Simulation summary

r2SCAN with spin–orbit coupling gives ZrOsSi (Pnma) (DFT-r2SCAN optimised structure, b_0 < a_0 < c_0) (remark: it has a gap, or nearly one, in some functional, so may be no metal) a mean Fermi velocity of 2.51 ×10⁵ m/s. DFT (r2SCAN) gives La4C5Cl2 (C2/m) (r2SCAN structure, axes b < c < a) a mean Fermi velocity of 4.57 ×10⁵ m/s.